Relaxed structures from a DFT study of the As vacancy at the As core of the Lomer edge dislocation in GaAs (F-43m)

They can include metastable forms and reference structures, such as a clean host or a free molecule. Learned potentials proposed many of the starting structures, and made any amorphous part.

The defect in the dipole's cell (As279Ga280, charge -3), relaxed in r2SCAN:
559
Lattice="19.9079 -20.1493 -2.0116 19.9108 20.1493 1.9971 0 0 16.0337" pbc="T T T"
Ga 33.21 -0.657 -0.078
Ga 19.989 -17.994 -0.021
As 22.079 -16.558 -0.018
As 18.152 -16.463 -0.026
Ga 24.447 -12.281 -0.017
Ga 16.553 -12.159 -0.006
Ga 20.463 -12.237 -0.013
Ga 12.635 -12.009 0.006
As 26.517 -10.883 -0.019
As 18.536 -10.762 -0.007
As 22.47 -10.802 -0.012
As 10.617 -10.701 0.007
As 14.64 -10.698 0.001
Ga 8.632 -6.691 0.002
Ga 12.596 -6.689 0
Ga 16.497 -6.576 -0.004
Ga 20.37 -6.481 -0.01
Ga 24.389 -6.462 -0.014
Ga 28.484 -6.368 -0.019
Ga 32.554 -6.351 -0.022
As 10.613 -5.375 0
As 6.727 -5.237 -0.001
As 14.501 -5.236 -0.002
As 18.351 -5.046 -0.006
As 22.314 -5.031 -0.011
As 26.356 -4.972 -0.008
As 34.666 -4.93 -0.013
As 30.511 -4.835 -0.01
Ga 9.398 -1.247 -0.003
Ga 11.832 -1.246 -0.002
Ga 5.558 -0.827 -0.004
Ga 15.672 -0.825 -0.006
Ga 1.547 -0.739 -0.005
Ga 19.682 -0.741 -0.007
Ga 23.726 -0.698 -0.001
Ga 37.312 -0.679 -0.025
Ga 27.809 -0.635 0
As 19.608 -19.389 1.985
Ga 18.336 -15.072 1.987
Ga 22.281 -15.136 1.988
As 20.363 -13.651 1.994
As 24.363 -13.733 1.988
As 16.481 -13.538 1.995
Ga 10.616 -9.354 2.006
Ga 14.626 -9.351 2.003
Ga 18.535 -9.368 1.997
Ga 22.469 -9.358 1.993
Ga 26.511 -9.39 1.985
Ga 30.523 -9.38 1.982
As 8.607 -8.035 2.007
As 12.623 -8.033 2.005
As 16.576 -7.946 2.002
As 20.471 -7.904 1.996
As 24.471 -7.923 1.992
As 28.504 -7.868 1.985
Ga 10.613 -4.041 2.004
Ga 6.842 -3.874 2.003
Ga 14.384 -3.874 2.002
Ga 18.154 -3.631 1.998
Ga 22.12 -3.599 1.992
Ga 26.22 -3.507 1.996
Ga 34.774 -3.428 1.99
Ga 30.506 -3.29 1.985
As 8.789 -2.523 2.002
As 12.437 -2.524 2.002
As 5.123 -2.22 2.001
As 16.102 -2.219 1.999
As 20.033 -2.148 1.998
As 24.034 -2.121 2.001
As 36.996 -2.096 1.981
As 28.164 -1.984 2.029
As 32.798 -1.896 2.003
Ga 8.199 1.91 1.998
Ga 13.042 1.912 1.996
Ga 4.083 2.104 1.998
Ga 17.165 2.105 1.994
Ga 21.181 2.15 1.996
Ga 25.111 2.211 2.007
Ga 36.023 2.275 1.983
As 10.621 3.112 1.994
As 6.265 3.473 1.997
As 14.981 3.473 1.994
As 19.084 3.589 1.996
As 23.052 3.65 1.996
As 34.223 3.833 2.001
As 26.83 3.865 2.026
Ga 8.609 7.729 1.993
Ga 12.63 7.732 1.992
Ga 16.698 7.874 1.993
Ga 20.685 7.911 1.994
Ga 24.598 7.985 2.004
Ga 28.522 8.121 2.012
As 10.619 9.256 1.991
As 14.626 9.275 1.991
As 18.674 9.353 1.991
As 22.612 9.385 1.998
As 26.517 9.437 2.003
Ga 24.643 13.571 1.997
Ga 16.731 13.716 1.992
Ga 20.762 13.675 1.992
As 18.817 15.13 1.99
As 22.787 15.102 1.993
As 30.687 3.999 2.122
Ga 28.826 2.519 2.182
Ga 32.378 2.206 2.345
Ga 33.127 0.027 3.691
Ga 34.378 5.27 3.937
Ga 19.981 -17.994 3.992
As 22.072 -16.557 3.994
As 18.129 -16.471 3.999
Ga 24.446 -12.28 3.993
Ga 16.548 -12.157 3.995
Ga 20.463 -12.236 4
Ga 12.634 -12.006 4.007
As 26.516 -10.882 3.99
As 18.534 -10.763 4.001
As 22.469 -10.801 3.999
As 10.617 -10.699 4.01
As 14.638 -10.696 4.009
Ga 8.631 -6.692 4.01
Ga 12.595 -6.69 4.009
Ga 16.496 -6.576 4.006
Ga 20.369 -6.479 4.001
Ga 24.388 -6.461 3.996
Ga 28.487 -6.356 3.985
Ga 32.543 -6.337 3.976
As 10.612 -5.376 4.008
As 6.726 -5.237 4.008
As 14.499 -5.237 4.007
As 18.349 -5.045 4.004
As 22.313 -5.029 4
As 26.352 -4.97 3.998
As 34.66 -4.921 3.971
As 30.507 -4.814 3.98
Ga 9.398 -1.25 4.007
Ga 11.83 -1.25 4.007
Ga 5.569 -0.827 4.005
Ga 15.659 -0.825 4.003
Ga 1.574 -0.737 4.004
Ga 19.653 -0.742 4.001
Ga 23.658 -0.704 4.003
Ga 37.376 -0.677 3.977
Ga 27.729 -0.497 4.01
As 7.763 0.527 4.003
As 13.467 0.527 4.002
As 3.709 0.701 4.004
As 17.524 0.699 4
As 21.533 0.748 4.003
As 25.506 0.817 4.004
As 35.577 0.901 3.968
As 29.493 1.106 4.039
Ga 10.621 4.641 3.999
Ga 6.421 4.917 4.002
Ga 14.821 4.918 3.998
Ga 18.872 5.013 4
Ga 22.833 5.06 4
Ga 26.684 5.253 4.006
Ga 30.565 5.497 3.964
As 8.593 6.222 3.999
As 12.648 6.224 3.997
As 16.786 6.418 3.998
As 20.797 6.488 3.998
As 24.676 6.607 4.006
As 28.545 6.769 4
As 32.544 6.809 4.006
Ga 14.625 10.773 3.994
Ga 18.664 10.804 3.995
Ga 22.606 10.781 4.001
Ga 26.52 10.789 4.004
As 16.658 12.248 3.994
As 20.667 12.249 3.997
As 24.569 12.198 4.002
As 12.626 12.293 3.992
Ga 22.979 16.519 3.997
Ga 19.001 16.566 3.992
As 21.1 18.006 3.998
As 32.773 -1.722 5.759
Ga 34.732 -3.346 5.901
Ga 30.523 -3.227 5.945
Ga 28.781 2.505 5.867
As 19.57 -19.395 5.994
Ga 18.331 -15.079 6.008
Ga 22.277 -15.137 6
As 20.357 -13.653 6.006
As 24.36 -13.734 5.998
As 16.497 -13.518 6.012
Ga 10.614 -9.358 6.015
Ga 14.625 -9.352 6.014
Ga 18.532 -9.369 6.006
Ga 22.468 -9.358 6.004
Ga 26.511 -9.388 5.993
Ga 30.523 -9.377 5.988
As 8.607 -8.037 6.015
As 12.62 -8.036 6.014
As 16.574 -7.947 6.011
As 20.469 -7.906 6.005
As 24.47 -7.923 6.001
As 28.504 -7.866 5.986
Ga 10.612 -4.044 6.014
Ga 6.842 -3.877 6.014
Ga 14.383 -3.875 6.013
Ga 18.15 -3.632 6.009
Ga 22.114 -3.599 6.007
Ga 26.208 -3.508 6.004
As 8.789 -2.525 6.012
As 12.435 -2.526 6.012
As 5.123 -2.222 6.009
As 16.099 -2.22 6.008
As 20.028 -2.148 6.005
As 24.026 -2.121 6.004
As 36.997 -2.088 5.97
As 28.147 -1.985 5.972
Ga 8.196 1.91 6.008
Ga 13.04 1.912 6.006
Ga 4.078 2.103 6.009
Ga 17.161 2.104 6.005
Ga 21.171 2.15 6.008
Ga 25.09 2.214 5.998
Ga 36.018 2.215 5.986
As 10.619 3.111 6.005
As 6.261 3.473 6.007
As 14.978 3.473 6.004
As 19.078 3.589 6.006
As 23.037 3.653 6.007
As 26.8 3.875 6.001
As 34.354 3.942 5.992
As 30.452 4.216 5.98
Ga 8.608 7.73 6.002
Ga 12.629 7.733 6
Ga 16.697 7.875 6.001
Ga 20.684 7.911 6.002
Ga 24.597 7.985 6.006
Ga 28.526 8.12 5.995
As 10.617 9.257 5.998
As 14.624 9.277 5.998
As 18.673 9.353 5.998
As 22.611 9.385 6.005
As 26.518 9.435 6.005
Ga 24.642 13.571 6.006
Ga 16.727 13.726 5.994
Ga 20.76 13.677 6
As 18.816 15.133 5.997
As 22.786 15.103 6.002
Ga 32.301 2.859 6.351
As 34.646 -4.885 7.917
As 30.513 -4.809 7.943
Ga 33.289 -0.645 7.909
Ga 19.96 -18 8.002
As 22.057 -16.562 8.002
As 18.098 -16.49 8.006
Ga 24.444 -12.28 8.002
Ga 16.55 -12.151 8.024
Ga 20.459 -12.24 8.011
Ga 12.625 -12.016 8.02
As 26.515 -10.882 7.996
As 18.535 -10.76 8.014
As 22.466 -10.803 8.008
As 10.614 -10.701 8.021
As 14.63 -10.702 8.017
Ga 8.631 -6.698 8.022
Ga 12.594 -6.696 8.021
Ga 16.493 -6.58 8.019
Ga 20.367 -6.482 8.012
Ga 24.387 -6.463 8.006
Ga 28.491 -6.356 7.983
Ga 32.548 -6.33 7.972
As 10.612 -5.38 8.019
As 6.727 -5.242 8.019
As 14.497 -5.24 8.017
As 18.347 -5.048 8.014
As 22.311 -5.033 8.01
As 26.353 -4.973 8.003
Ga 9.397 -1.247 8.015
Ga 11.831 -1.246 8.015
Ga 5.557 -0.827 8.013
Ga 15.67 -0.825 8.011
Ga 1.549 -0.739 8.01
Ga 19.679 -0.741 8.009
Ga 23.72 -0.698 8.007
Ga 37.328 -0.684 7.983
Ga 27.784 -0.638 7.998
As 7.756 0.526 8.011
As 13.473 0.527 8.011
As 3.691 0.698 8.012
As 17.539 0.698 8.008
As 21.57 0.748 8.011
As 25.594 0.835 8.007
As 35.46 0.857 7.985
As 29.246 1.341 8.009
Ga 10.619 4.641 8.008
Ga 6.418 4.917 8.011
Ga 14.82 4.918 8.007
Ga 18.87 5.013 8.01
Ga 22.827 5.06 8.009
Ga 26.684 5.255 7.997
Ga 34.395 5.303 8.028
Ga 30.519 5.526 8.006
As 8.591 6.222 8.007
As 12.647 6.224 8.005
As 16.784 6.419 8.006
As 20.794 6.49 8.007
As 24.672 6.606 8.009
As 28.515 6.803 8.014
As 32.528 6.801 8.004
Ga 14.622 10.776 7.998
Ga 18.663 10.805 8
Ga 22.606 10.78 8.009
Ga 26.52 10.786 8.01
As 16.657 12.249 7.992
As 20.667 12.248 8.004
As 24.57 12.195 8.009
As 12.624 12.299 7.991
Ga 22.98 16.516 8.009
Ga 19 16.567 8
As 21.101 18.005 8.003
As 31.731 1.277 8.065
As 32.824 -1.992 9.946
As 19.561 -19.401 10.005
Ga 18.315 -15.089 10.015
Ga 22.271 -15.139 10.007
As 20.347 -13.661 10.012
As 24.356 -13.735 10.005
As 16.478 -13.533 10.023
Ga 10.614 -9.367 10.034
Ga 14.618 -9.364 10.03
Ga 18.53 -9.371 10.022
Ga 22.468 -9.358 10.011
Ga 26.512 -9.389 9.998
Ga 30.526 -9.379 9.993
As 8.609 -8.043 10.028
As 12.618 -8.041 10.026
As 16.567 -7.954 10.022
As 20.468 -7.907 10.016
As 24.471 -7.924 10.009
As 28.507 -7.868 9.988
Ga 10.614 -4.042 10.021
Ga 6.843 -3.875 10.021
Ga 14.385 -3.873 10.019
Ga 18.158 -3.63 10.016
Ga 22.128 -3.596 10.011
Ga 26.224 -3.516 10.009
Ga 34.805 -3.499 9.969
Ga 30.52 -3.358 9.978
As 8.79 -2.523 10.019
As 12.437 -2.524 10.019
As 5.122 -2.222 10.017
As 16.105 -2.22 10.015
As 20.04 -2.148 10.013
As 24.05 -2.118 10.013
As 36.99 -2.109 9.985
As 28.207 -2.013 10.008
Ga 8.19 1.909 10.016
Ga 13.043 1.911 10.014
Ga 4.066 2.101 10.017
Ga 17.167 2.103 10.012
Ga 21.181 2.147 10.015
Ga 25.102 2.204 10.014
Ga 35.959 2.209 10.001
Ga 28.785 2.657 10.03
As 10.618 3.11 10.013
As 6.253 3.471 10.015
As 14.982 3.472 10.012
As 19.085 3.588 10.014
As 23.047 3.651 10.015
As 26.763 3.917 10.026
As 34.286 3.914 10.017
As 30.518 4.26 10.036
Ga 8.608 7.73 10.01
Ga 12.629 7.734 10.007
Ga 16.696 7.876 10.008
Ga 20.683 7.911 10.01
Ga 24.597 7.982 10.015
Ga 28.515 8.132 10.027
As 10.617 9.257 10.004
As 14.624 9.278 10.003
As 18.673 9.353 10.004
As 22.612 9.384 10.013
As 26.509 9.442 10.02
Ga 24.647 13.561 10.02
Ga 16.714 13.743 9.974
Ga 20.761 13.674 10.009
As 18.816 15.132 10.002
As 22.79 15.096 10.012
Ga 32.253 2.665 10.059
Ga 19.959 -18 12.011
As 22.057 -16.563 12.009
As 18.094 -16.496 12.015
Ga 24.446 -12.279 12.008
Ga 16.542 -12.168 12.036
Ga 20.462 -12.236 12.012
As 26.517 -10.88 12.004
As 18.528 -10.769 12.023
As 22.468 -10.802 12.012
As 10.618 -10.709 12.042
As 14.628 -10.711 12.036
Ga 8.633 -6.694 12.029
Ga 12.596 -6.692 12.027
Ga 16.496 -6.577 12.022
Ga 20.372 -6.478 12.018
Ga 24.39 -6.462 12.012
Ga 28.483 -6.383 12
Ga 32.56 -6.374 11.992
As 10.613 -5.376 12.025
As 6.728 -5.239 12.025
As 14.5 -5.237 12.023
As 18.351 -5.046 12.019
As 22.318 -5.028 12.015
As 26.361 -4.975 12.013
As 34.68 -4.965 11.977
As 30.517 -4.864 11.987
Ga 9.397 -1.246 12.023
Ga 11.832 -1.246 12.023
Ga 5.555 -0.827 12.021
Ga 15.673 -0.825 12.019
Ga 1.544 -0.741 12.02
Ga 19.685 -0.741 12.018
Ga 23.728 -0.7 12.02
Ga 37.318 -0.697 11.996
Ga 27.797 -0.632 12.016
Ga 33.261 -0.629 11.963
As 7.754 0.525 12.02
As 13.476 0.527 12.019
As 3.687 0.697 12.021
As 17.544 0.697 12.017
As 21.577 0.746 12.02
As 25.604 0.831 12.021
As 35.449 0.84 12.003
As 29.28 1.328 12.043
Ga 10.619 4.641 12.016
Ga 6.415 4.916 12.018
Ga 14.822 4.919 12.015
Ga 18.872 5.013 12.018
Ga 22.831 5.059 12.021
Ga 26.678 5.277 12.038
Ga 34.376 5.279 12.031
As 8.589 6.222 12.015
As 12.647 6.225 12.012
As 16.786 6.42 12.014
As 20.796 6.49 12.016
As 24.665 6.616 12.027
As 28.519 6.808 12.042
As 32.536 6.81 12.03
Ga 14.627 10.776 12.003
Ga 18.662 10.809 12.001
Ga 22.61 10.776 12.02
Ga 26.529 10.769 12.041
As 20.671 12.246 12.013
As 24.578 12.185 12.026
As 12.629 12.295 11.989
As 16.655 12.257 11.984
Ga 22.98 16.517 12.014
Ga 19.004 16.563 12.008
As 21.099 18.003 12.011
Ga 12.624 -12.03 12.055
As 31.765 1.32 12.053
Ga 30.528 5.543 12.057
As 19.567 -19.398 14.014
Ga 18.336 -15.072 14.007
Ga 22.28 -15.136 14.011
As 20.362 -13.651 14.013
As 24.363 -13.733 14.011
As 16.473 -13.55 14.036
Ga 10.616 -9.356 14.039
Ga 14.626 -9.352 14.031
Ga 18.534 -9.37 14.022
Ga 22.469 -9.359 14.017
Ga 26.511 -9.392 14.011
Ga 30.525 -9.384 14.008
As 8.608 -8.036 14.034
As 12.622 -8.034 14.032
As 16.575 -7.947 14.026
As 20.471 -7.906 14.02
As 24.472 -7.924 14.016
As 28.506 -7.873 14.01
Ga 10.614 -4.041 14.029
Ga 6.843 -3.874 14.028
Ga 14.386 -3.872 14.027
Ga 18.159 -3.63 14.023
Ga 22.13 -3.595 14.02
Ga 26.227 -3.518 14.019
Ga 34.813 -3.512 13.988
Ga 30.517 -3.371 13.994
As 8.79 -2.523 14.027
As 12.438 -2.523 14.027
As 5.122 -2.221 14.026
As 16.106 -2.219 14.024
As 20.041 -2.148 14.022
As 24.053 -2.119 14.025
As 36.988 -2.111 14.003
As 28.213 -2.019 14.018
As 32.821 -2.028 13.95
Ga 8.191 1.909 14.023
Ga 13.044 1.912 14.022
Ga 4.066 2.101 14.025
Ga 17.169 2.103 14.02
Ga 21.184 2.147 14.024
Ga 25.109 2.202 14.033
Ga 35.949 2.198 14.027
As 10.619 3.111 14.02
As 6.253 3.471 14.023
As 14.983 3.473 14.019
As 19.087 3.588 14.022
As 23.052 3.648 14.024
As 26.777 3.906 14.042
As 34.286 3.908 14.032
Ga 8.61 7.731 14.017
Ga 12.631 7.735 14.015
Ga 16.698 7.878 14.016
Ga 20.684 7.914 14.019
Ga 24.603 7.981 14.04
As 10.619 9.258 14.012
As 14.626 9.28 14.011
As 18.672 9.359 14.011
As 22.616 9.382 14.027
Ga 24.644 13.568 14.023
Ga 16.744 13.697 14.002
Ga 20.764 13.674 14.016
As 18.819 15.128 14.012
As 22.789 15.101 14.018
Ga 28.802 2.642 14.076
Ga 32.261 2.647 14.079
As 30.532 4.248 14.07
Ga 28.543 8.088 14.084
As 26.534 9.415 14.051
As 7.756 0.526 16.029
As 13.475 0.527 16.027
As 3.691 0.698 16.03
As 17.542 0.698 16.025
As 21.574 0.745 16.028
As 25.605 0.826 16.034
As 35.441 0.847 16.032
Ga 10.622 4.642 16.023
Ga 6.42 4.918 16.025
Ga 14.823 4.92 16.022
Ga 18.875 5.014 16.025
Ga 22.837 5.059 16.029
As 8.593 6.223 16.022
As 12.649 6.225 16.02
As 16.788 6.42 16.021
As 20.8 6.49 16.022
As 24.687 6.599 16.042
Ga 14.629 10.769 16.019
Ga 18.665 10.802 16.02
Ga 22.606 10.781 16.028
Ga 26.52 10.788 16.036
As 16.66 12.245 16.018
As 20.668 12.248 16.022
As 24.57 12.197 16.028
As 12.629 12.287 16.019
Ga 22.979 16.518 16.022
Ga 19.003 16.562 16.018
As 21.098 18.002 16.021
As 29.288 1.314 16.082
As 31.772 1.311 16.085
Ga 26.703 5.248 16.069
Ga 34.371 5.242 16.064
As 28.589 6.725 16.089
As 32.535 6.777 16.056
Ga 30.595 5.397 16.176
